First-principles data

PBEsol predicts that Bi<sub>Pt</sub> (site 4 of 4) in a sheet of Pt<sub>4</sub>S<sub>3</sub>Se<sub>5</sub> (25% Bi-doped) (remark: doubtful) has a work function Φ of 5.08 eV.
LDA predicts that neutral V<sub>Mo</sub> in hexagonal Mo<sub>3</sub>Ni<sub>2</sub>O<sub>8</sub> (space group P6<sub>3</sub>mc) (pure-element reservoirs, 26-atom supercell) (remark: doubtful: it includes the strain energy of another functional's geometry) has a defect formation enthalpy ΔH<sub>f</sub> of 5.43 eV.